Crystal  Symmetry  Theory  Calculated least direct gap [eV]  experiment
trigonal ordered InSe0.5S0.5  P3m1  DFT-HSE06  1.88  -
monoclinic Mn3SiSe5  P21  r²SCAN+rVV10  1.31  -
triclinic Zn4HfN4  P1  DFT-r2SCAN  0.38  -
monoclinic Re2PCl13  P21/m  DFT-HSE06  2.78  -
Rh2S3  Pbcn  DFT-HSE06  1.15  band gap = 0.8 eV (orthorhombic, thermal gap)
rhombohedral ZrSi2N4  R-3  DFT-r2SCAN  2.90  -
triclinic IrI2Br2  P-1  r²SCAN+rVV10  0.87  -
monoclinic CaMnBeP2  P21/c  DFT-HSE06  1.59  -